r²SCAN+U gives CuO6Pt3 in Cmmm an unscreened free-electron (Drude) plasma energy of 1.88 eV, a lowest unscreened intraband plasma energy over electric-field directions of 0.94 eV, a lowest plasmon excitation energy of 0.81 eV, a spectral width of the transmission window above the plasmon of 0.14 eV, an opaque-surface solar absorptance α_sol of 68 % and a T_lum (film thickness 10 nm) of 47 %.